Calculated properties

[r²SCAN] amorphous indium gallium zinc oxide with an atomic ratio of In:Ga:Zn = 2:1:1, O atom (bonded to 3 Ga and 1 Zn; to 2 Ga and 1 Zn without the defect; 2.80 Å from the defect) at interstitial H (charge -1; as a hydroxyl; nearest metals Ga at 2.4 Å, Ga at 2.7 Å, In at 2.7 Å, Ga at 2.8 Å and Ga at 3.1 Å) (remark: not checked against measurements; a learned potential made the glass; the structure isn't a minimum in HSE06; it may ionize in a larger cell; metals trap two of the electrons, and in HSE06 such forms are almost never as stable as charge +1; without the cell's charged background, about 0.2 eV higher per unit of positive charge; with the core hole its sign may differ): initial-state O 1s binding-energy shift (relative to its element's mean in the defect-free film) = 0.11 eV, initial-state O 1s binding-energy shift (relative to the same atom without the defect) = 0.07 eV
[r2SCAN+rVV10] free-standing (-101) slab of monoclinic (P21/c) Hf0.5Zr0.5O2 with 4 cation layers, layered order with Hf and Zr each on every other plane, no surface passivation (remark: not checked against measurements; the film left that phase as it relaxed, and what it became depends on the search; the k-mesh can miss a band edge): ionisation energy (mean of both faces) = 6.64 eV, electron affinity (mean of both faces) = 2.21 eV, computed band gap (counting any surface states) = 4.43 eV
[HSE06] wurtzite Al0.67Sc0.33N with Mg on 4.17% of the cation sites and Hf on 4.17% of the cation sites, stress-free, one quasi-random Al28Sc16Hf2Mg2N48 cell (remark: not checked against measurements): lattice constant a = 3.300 Å, lattice constant c = 4.995 Å
[transition-state theory on r2SCAN+rVV10] Mo monomer on Mg(0001) (remark: this method missed its lab check on barriers; only a scale, as the barrier is under 3 kT): rate per path of hopping in the easiest direction (25 °C) = 5.1e+11 s⁻¹, rate per path of hopping in the easiest direction (100 °C) = 6e+11 s⁻¹, rate per path of hopping in the easiest direction (250 °C) = 7.1e+11 s⁻¹, rate per path of hopping in the easiest direction (400 °C) = 7.8e+11 s⁻¹
[transition-state theory on rev-vdW-DF2//r2SCAN+rVV10] amorphous TiO2 film surface with an areal OH density of 4.1/nm², bis(ethylcyclopentadienyl)ruthenium adsorbed on a full inhibitor layer of aniline (bound by aniline + OH* → C6H6N* + H2O; 2.7 per nm²), less one molecule per cell,, 1.46 nm² surface unit cell, gas-phase pressure of 10 Pa (remark: not checked against measurements; one patch of a glass that a learned potential made; with estimated vibrations): log10 of the equilibrium fractional coverage by the intact molecule, ignoring reactions (250 °C) = -5.5
[scalar-relativistic r2SCAN] Be + Br system (two neutral atoms in free space), pair potential normalized to the Coulomb repulsion of the bare nuclei, lowest electronic state obtained (remark: not checked against measurements): screening function (1.4 Å apart) = 0.00131, screening function (1.5 Å apart) = -0.000471, screening function (1.6 Å apart) = -0.00175
[r2SCAN+rVV10//rev-vdW-DF2] the reaction CH3* → CH2* + H* on Al/Ir-terminated IrAl(110) (remark: not checked against measurements): reaction energy (each species adsorbed separately) = -0.17 eV
[r2SCAN with HSE06 band edges] GaAl7N8 (Cm), interstitial Fe, an ordered alloy (remark: a lower state may be missing): highest stable charge = 3 e, lowest stable charge = -1 e
[r2SCAN+rVV10] single Y adatom on free-standing graphene containing a reconstructed V2(555-777) divacancy, activated state for permeation through the membrane (remark: an electronic state is unsure; the spin state depends on the k-mesh): Hirshfeld moment of Y = 0.01 μB, net spin moment = 0 μB
[optB88-vdW//rev-vdW-DF2] Al(C2H5)3_ad → Al(C2H5)2_ad + C2H5_ad on CuAl2(001) (θ phase, Al-terminated, 2.2 preadsorbed acac/nm²), 1.83 nm² cell, acac: acetylacetonate (remark: the same calculation in rev-vdW-DF2 missed its lab check on clean surfaces' barriers; the layer has a lower arrangement that the search missed; the surface itself rearranges; the layer rearranges into a higher form than its reference, and a lower one may exist; only an estimate, as no saddle converged): energy of the transition state relative to the gas-phase reactant = -0.62 eV
[PBE0-D3(BJ)//ωB97X-D3(BJ)] electron-attachment-induced SiH3 loss from gas-phase ZnH(SiH3) giving ZnH⁻ (remark: not checked against measurements): thermochemical threshold energy at 0 K = 2.08 eV
[HSE06] O dangling bond (backed by one Si) with added H near the interface of SiO2 on Si(001) (model 2), a-SiO2 side of interface 2, d = 3.8 Å (remark: one site in one model; its depth differs with its charge; a lower structure may be missing; this method missed its lab check): binding energy (positive if bound) relative to a free H atom (Fermi level at the VBM of Si) = 5.04 eV, binding energy (positive if bound) relative to a free H atom (Fermi level at mid-gap of Si) = 4.47 eV, binding energy (positive if bound) relative to a free H atom (Fermi level at the CBM of Si) = 3.91 eV
[RPBE at r2SCAN's lattice] β-gallium(III) oxide, magnesium-for-gallium substitution neighboring a carbon-for-oxygen substitution, charge +2, at a 6-fold site of Ga and a 3-fold site of O, C1 symmetry, local vibrational mode: the highest of 2, mainly a stretch of O-C (remark: its lab check passed, but had no case like this): harmonic wavenumber = 1074 cm-1
[PBEsol on HSE06 geometries] monoclinic hafnia (P21/c), hydrogen interstitial neighboring a lanthanum-for-hafnium substitution, charge -1, spin 1/2, about C1 symmetry, nucleus: Hf with 7 O at 2.03 to 2.26 Å and 1 H at 2.37 Å, with the most spin (remark: this charge is never the stable one): net spin on the atom (in its Voronoi cell) = 0.253 electrons
[RPBE ΔSCF on r2SCAN+rVV10 geometries] distorted form of the adsorbate-free c-TaN(100) surface, surface Ta atom (bonded to H and 5 N; 0.6 Å below the adsorbate-free surface's top heavy atom; one of 4 alike) beside reacted SiH4 (split into SiH2 (on N and Ta) and 2 × H (on Ta)), at a coverage of 0.65/nm² (remark: its lab check passed, but had no case like this; the thin slab distorts; the surface is metastable, as it has a lower form; the slab is probably too thin, so it may be 0.4 eV off; other products may be lower): core-level Ta 4f7/2 binding-energy shift (relative to the substrate's own line) = -0.36 eV
[r2SCAN+rVV10] wurtzite GaN with B on 8.33% of the cation sites, (0001) film at -1% biaxial strain, one quasi-random Ga44B4N48 cell, single domain (remark: not checked against measurements): elastic constant C11 = 405 GPa, elastic constant C12 = 156 GPa, elastic constant C13 = 107 GPa, elastic constant C33 = 434 GPa, elastic constant C44 = 103 GPa